DFT results

r²SCAN predicts that YCu2Sn2 (C2/m) has a colour CIELAB (L*) of 79, a colour CIELAB (a*) of 0.00, a colour CIELAB (b*) of 3 and a colour CIELAB (C*) of 3. r²SCAN predicts that Cu<sub>2</sub>NiZn<sub>9</sub> (P-1, triclinic) has a colour CIELAB (L*) of 87, a colour CIELAB (a*) of -1, a colour CIELAB (b*) of 2 and a colour CIELAB (C*) of 2. r²SCAN gives Au<sub>5</sub>Mg<sub>2</sub>Zn (Pbam, orthorhombic) a colour CIELAB (L*) of 90, a colour CIELAB (a*) of 0.00, a colour CIELAB (b*) of 2 and a colour CIELAB (C*) of 2. r²SCAN+U predicts that Am₂O₆TiZr (I4/m, No. 87) has a colour CIELAB (L*) of 52, a colour CIELAB (a*) of -9, a colour CIELAB (b*) of 1 and a colour CIELAB (C*) of 9. r²SCAN predicts that BaSrPdAu (F-43m) has a colour CIELAB (L*) of 75, a colour CIELAB (a*) of 2, a colour CIELAB (b*) of -5 and a colour CIELAB (C*) of 5. r²SCAN predicts that BaN<sub>3</sub>V (P2<sub>1</sub>/m, monoclinic) has a colour CIELAB (L*) of 64, a colour CIELAB (a*) of 6, a colour CIELAB (b*) of -5 and a colour CIELAB (C*) of 8. r²SCAN predicts that Ba<sub>3</sub>Ga<sub>2</sub>In<sub>2</sub> (C2/m, monoclinic) has a colour CIELAB (L*) of 73, a colour CIELAB (a*) of 2, a colour CIELAB (b*) of -2 and a colour CIELAB (C*) of 3. r²SCAN predicts that CoNi2 (I41/amd) has a colour CIELAB (L*) of 85, a colour CIELAB (a*) of 1, a colour CIELAB (b*) of -1 and a colour CIELAB (C*) of 2. r²SCAN predicts that CuGe<sub>2</sub>Pr (Cmcm, orthorhombic) has a colour CIELAB (L*) of 80, a colour CIELAB (a*) of 0.00, a colour CIELAB (b*) of 5 and a colour CIELAB (C*) of 5. r²SCAN gives Ga<sub>2</sub>La<sub>4</sub>O (I4/mmm, tetragonal) a colour CIELAB (L*) of 77, a colour CIELAB (a*) of 1, a colour CIELAB (b*) of 2 and a colour CIELAB (C*) of 2. r²SCAN predicts that MgNiGa (Imma) has a colour CIELAB (L*) of 79, a colour CIELAB (a*) of 4, a colour CIELAB (b*) of 6 and a colour CIELAB (C*) of 7. r²SCAN gives Ba2PdCu (P21/m) a colour CIELAB (L*) of 72, a colour CIELAB (a*) of 3, a colour CIELAB (b*) of 1 and a colour CIELAB (C*) of 3. r²SCAN predicts that BaPd<sub>4</sub>Sn<sub>2</sub> (I4/mcm, tetragonal) has a colour CIELAB (L*) of 74, a colour CIELAB (a*) of 5, a colour CIELAB (b*) of 12 and a colour CIELAB (C*) of 13. r²SCAN gives MnNi<sub>2</sub>Rh (P4/mmm, tetragonal) a colour CIELAB (L*) of 82, a colour CIELAB (a*) of -4, a colour CIELAB (b*) of -2 and a colour CIELAB (C*) of 4. r²SCAN predicts that CMg<sub>2</sub>OSc<sub>6</sub> (Fm-3m, cubic) has a colour CIELAB (L*) of 73, a colour CIELAB (a*) of 3, a colour CIELAB (b*) of 2 and a colour CIELAB (C*) of 4. r²SCAN predicts that C<sub>2</sub>MnRuY (I-4m2, tetragonal) has a colour CIELAB (L*) of 76, a colour CIELAB (a*) of -1, a colour CIELAB (b*) of 3 and a colour CIELAB (C*) of 4. r²SCAN gives Ag<sub>2</sub>Na<sub>3</sub>Sn<sub>4</sub> (C2/m, monoclinic) a colour CIELAB (L*) of 79, a colour CIELAB (a*) of -2, a colour CIELAB (b*) of -4 and a colour CIELAB (C*) of 4. r²SCAN gives In<sub>3</sub>Sr<sub>2</sub>Zn (Cm, monoclinic) a colour CIELAB (L*) of 82, a colour CIELAB (a*) of -1, a colour CIELAB (b*) of 1 and a colour CIELAB (C*) of 1. r²SCAN gives Ag<sub>5</sub>Mg<sub>6</sub> (Immm, orthorhombic) a colour CIELAB (L*) of 88, a colour CIELAB (a*) of 1, a colour CIELAB (b*) of -4 and a colour CIELAB (C*) of 4. r²SCAN predicts that Ca<sub>2</sub>GeIr<sub>2</sub> (C2/c, monoclinic) has a colour CIELAB (L*) of 71, a colour CIELAB (a*) of -3, a colour CIELAB (b*) of -1 and a colour CIELAB (C*) of 3. r²SCAN predicts that Cu<sub>3</sub>InPd<sub>4</sub> (P4/mmm, tetragonal) has a colour CIELAB (L*) of 82, a colour CIELAB (a*) of 0.00, a colour CIELAB (b*) of 5 and a colour CIELAB (C*) of 5. r²SCAN predicts that CoFe<sub>3</sub>Hf<sub>2</sub> (R-3m, rhombohedral) has a colour CIELAB (L*) of 82, a colour CIELAB (a*) of -1, a colour CIELAB (b*) of 4 and a colour CIELAB (C*) of 4. r²SCAN gives CaAg4Si2 (Cmmm) a colour CIELAB (L*) of 78, a colour CIELAB (a*) of 1, a colour CIELAB (b*) of 4 and a colour CIELAB (C*) of 4. r²SCAN predicts that PdRhIrS4 (Imma) has a colour CIELAB (L*) of 70, a colour CIELAB (a*) of 2, a colour CIELAB (b*) of -4 and a colour CIELAB (C*) of 5.